DFT results

Compound  System  Functional  Remark  Result
amorphous SiO2 with 4.1 OH per nm²  reaction [C4H7O2]* + MoO2Cl2 → Cl* + [C4H7O2]MoO2Cl at a full inhibitor layer of butanoic acid (bound by nPrCOOH + OH* → C4H7O2* + H2O; 3.4 per nm²), less one molecule per cell,, 1.45 nm² cell, gas at 10 Pa  transition-state theory on rev-vdW-DF2//r2SCAN+rVV10  not checked against measurements; from a constrained structure, not a true saddle; one patch of a glass that a learned potential made; the separated products may be too high; the slab has a lower form; with estimated vibrations  log10 of net reaction events per site per second at 250 °C, disregarding competing reactions -9.1; log10 of net reaction events per site per second at 400 °C, disregarding competing reactions -7.3; log10 of net reaction events per site per second at 550 °C, disregarding competing reactions -6.1
bare Ru(0001) surface  reaction Ru(cymene)(chd) → C16H21Ru* + H* (by C-H scission; Ru(cymene)(chd) = (1,3-cyclohexadiene)(p-cymene)ruthenium) at a full inhibitor layer of acetylacetone (enol) (bound by Hacac → C5H7O2* + ½ H2; 2.5 per nm²), surface cell area 1.57 nm², p = 10 Pa  transition-state theory on r2SCAN+rVV10  not checked against measurements; a by-product's leaving isn't counted; a spectator ligand has slipped on or left its metal; assumes that the H is carried off; other bonds change too; the inhibitors move aside, over an unknown barrier; with estimated vibrations  log10 of net reaction events per site per second at 150 °C, disregarding competing reactions -12.1; log10 of net reaction events per site per second at 250 °C, disregarding competing reactions -10.4; log10 of net reaction events per site per second at 350 °C, disregarding competing reactions -9.1
wz-CoO(0001) with 5.7 bridging OH nm⁻², as a model of the native oxide on cobalt  reaction Ru(EtCp)2 → C14H17Ru* + H* (by C-H scission, and then H2O leaves to the gas; Ru(EtCp)2 = bis(ethylcyclopentadienyl)ruthenium) at a full inhibitor layer of acetylacetone (enol) (bound by Hacac + OH* → C5H7O2* + H2O; 2.8 per nm²), surface cell area 1.40 nm², p = 10 Pa  transition-state theory on rev-vdW-DF2//r2SCAN+rVV10  not checked against measurements; from a constrained structure, not a true saddle; other bonds change too; the highest top is that of the by-product's leaving; the true top may be higher; this method nearly closes the oxide's gap; with estimated vibrations  log10 of net reaction events per site per second at 150 °C, disregarding competing reactions -28.7; log10 of net reaction events per site per second at 250 °C, disregarding competing reactions -23.5; log10 of net reaction events per site per second at 350 °C, disregarding competing reactions -19.9
bare W(110)  reaction HfCl4 → HfCl3* + Cl* at a full inhibitor layer of butylphosphonic acid (bound by BuPO3H2 → PC4H10O3* + ½ H2; 5.4 per nm²), less one molecule per cell,, 1.48 nm² cell, gas at 10 Pa  transition-state theory on optB88-vdW//r2SCAN+rVV10  not checked against measurements; from a constrained structure, not a true saddle; the inhibitors move aside, over an unknown barrier; the product can fall back, so it assumes a further step that takes 1 s; the reference layer relaxed to a lower form; the top may be a constrained point on the way into the layer; with estimated vibrations  log10 of net reaction events per site per second at 150 °C, disregarding competing reactions -10.5; log10 of net reaction events per site per second at 250 °C, disregarding competing reactions -11.1; log10 of net reaction events per site per second at 350 °C, disregarding competing reactions -11.6
amorphous HfO₂ with 6.7×10¹⁴ OH/cm²  reaction O-[C3H9Si]* + Ru(EtCp)2 → O-Ru(EtCp)* + [C3H9Si]EtCp (Ru(EtCp)2 = bis(ethylcyclopentadienyl)ruthenium) at a full inhibitor layer of (dimethylamino)trimethylsilane (bound by SiMe3(NMe2) + H* → SiC3H9* + C2H7N; 2.5 per nm²), less one molecule per cell,, surface cell area 1.19 nm², p = 10 Pa  transition-state theory on ωB97M-V//r2SCAN+rVV10  not checked against measurements; a higher saddle may lie on the way; an unconfirmed saddle; one patch of a glass that a learned potential made; with estimated vibrations  log10 of net reaction events per site per second at 150 °C, disregarding competing reactions -45.7; log10 of net reaction events per site per second at 250 °C, disregarding competing reactions -37.2; log10 of net reaction events per site per second at 350 °C, disregarding competing reactions -31.6
bare Cu(111) surface  reaction [C6H4N3]* + Hf(NMe2)4 → NMe2* + [C6H4N3]Hf(NMe2)3* (Hf(NMe2)4 = tetrakis(dimethylamido)hafnium) at a full inhibitor layer of benzotriazole (bound by benzotriazole → C6H4N3* + ½ H2; 4.7 per nm²), less one molecule per cell,, surface cell area 1.48 nm², p = 10 Pa  transition-state theory on rev-vdW-DF2//r2SCAN+rVV10  not checked against measurements; an unconfirmed saddle; the product can fall back, so it assumes a further step that takes 1 s; with estimated vibrations  log10 of net reaction events per site per second at 150 °C, disregarding competing reactions -30.4; log10 of net reaction events per site per second at 250 °C, disregarding competing reactions -28.1; log10 of net reaction events per site per second at 350 °C, disregarding competing reactions -26.6
amorphous Al₂O₃ slab with a coverage of 7.2 OH nm⁻², holding the O-Ru(PhEt)(Et-chd·H)* complex from addition of Ru(PhEt)(Et-chd) to O-H*  reaction Ru(PhEt)(Et-chd·H)* + H2 → RuH(PhEt)* + Et-chd·H2, surface cell area 1.11 nm², p = 10 Pa  transition-state theory on optB88-vdW//r2SCAN+rVV10  not checked against measurements; a higher saddle may lie on the way; a lower path may exist; its electronic state is in doubt; one patch of a glass that a learned potential made; the slab has a lower form; with estimated vibrations  log10 of net reaction events per site per second at 150 °C, disregarding competing reactions -12.0; log10 of net reaction events per site per second at 250 °C, disregarding competing reactions -9.0; log10 of net reaction events per site per second at 350 °C, disregarding competing reactions -6.9; log10 of net reaction events per site per second at 450 °C, disregarding competing reactions -5.4
a-Si₃N₄ with 4.3 NH₂/nm² and 4.3 NH/nm²  reaction N-H* + Hf(OtBu)4 → N-Hf(OtBu)3* + tBuOH (Hf(OtBu)4 = tetrakis(tert-butoxo)hafnium) at a full inhibitor layer of acetylacetone (enol) (bound by Hacac + NH2* → C5H7O2* + NH3; 3.4 per nm²), surface cell area 1.16 nm², p = 10 Pa  transition-state theory on rev-vdW-DF2//r2SCAN+rVV10  not checked against measurements; crowded by its periodic images; from a constrained structure, not a true saddle; its edge-sharing tetrahedra may be unusually reactive; one patch of a glass that a learned potential made; other bonds change too; the final products' energy is unknown; the slab has a lower form; with estimated vibrations  log10 of net reaction events per site per second at 150 °C, disregarding competing reactions -95.4; log10 of net reaction events per site per second at 250 °C, disregarding competing reactions -78.5; log10 of net reaction events per site per second at 350 °C, disregarding competing reactions -67.0
bare Mo(110) surface  reaction Ta(NMe2)5 → TaC8H24N4* + C2H6N* (Ta(NMe2)5 = pentakis(dimethylamido)tantalum), surface cell area 1.12 nm², p = 10 Pa  transition-state theory on rev-vdW-DF2//r2SCAN+rVV10  this method missed its lab check on sticking probabilities; the adsorbed molecule has a nearly broken bond; the saddle may be that of another motion; with estimated vibrations  log10 of net reaction events per site per second at 150 °C, disregarding competing reactions 0.6; log10 of net reaction events per site per second at 250 °C, disregarding competing reactions 3.0; log10 of net reaction events per site per second at 350 °C, disregarding competing reactions 3.7; log10 of net reaction events per site per second at 450 °C, disregarding competing reactions 2.9
bare TiN(100) surface  reaction RuO4 → RuO3* + O* at a full inhibitor layer of trimethoxy(propyl)silane (bound by Si(nPr)(OMe)3 → SiC5H13O2* + CH3O*; 1.7 per nm²), less one molecule per cell,, surface cell area 1.78 nm², p = 10 Pa  transition-state theory on r2SCAN+rVV10  not checked against measurements; from a constrained structure, not a true saddle; its electronic state is in doubt; other bonds change too; with estimated vibrations  log10 of net reaction events per site per second at 150 °C, disregarding competing reactions 4.3; log10 of net reaction events per site per second at 250 °C, disregarding competing reactions 4.3; log10 of net reaction events per site per second at 350 °C, disregarding competing reactions 4.2